A surface Cu atom (bonded to 9 Cu, and to N of the adsorbate; 0.1 Å above the adsorbate-free surface's top heavy atom; one of 2 alike) beside intact adsorbed ethylenediamine on pristine copper (111) substrate (surface coverage 1.14 nm⁻²) was studied in r2SCAN ΔSCF on r2SCAN+rVV10 geometries (remark: its lab check passed, but had no case like this), where its binding energy of the Cu 2p3/2 photoemission line (zero at the Fermi level, calibrated using one measured line) equals 932.53 eV, its Cu 2p3/2 CLS relative to the substrate component equals -0.28 eV, its initial-state term of ΔE_B(Cu 2p3/2) relative to the substrate line equals -0.22 eV and its final-state component of the Cu 2p3/2 CLS (referenced to the substrate line) equals -0.06 eV.